Simulation summary

AlNi3Pt4 (space group I4/mmm, No. 139) / HSE06 (remark: doubtful: the cell and its end members may not have kept one structure) / ΔE_mix vs. P4/mmm NiPt and P4/mmm AlPt: -78.30 meV atom⁻¹